Simulation summary

Formula  Space group  System  Theory  E_surf [J m⁻²]
SiZr3(1 1 1) slab  P42/n  -  r2SCAN  1.95
Al3Si5Ti4(1 0 0) slab  Amm2  -  r2SCAN  1.78
CaPt2Sn3  Pn-3m  (211) surface  PBEsol  0.96
Hf6Zn6N  Fd-3m  (311) surface  r2SCAN  1.96
HfN2Sr(0 0 1) slab  P4/nmm  -  r2SCAN  0.92
Nb4Os4Sb3Sn(1 1 0) slab  P-43m  -  r2SCAN  2.04
MoOsB4  P-6m2  (10-11) surface  r2SCAN  3.04
Li2RuSiSr(0 0 1) slab  P4/nmm  -  r2SCAN  0.42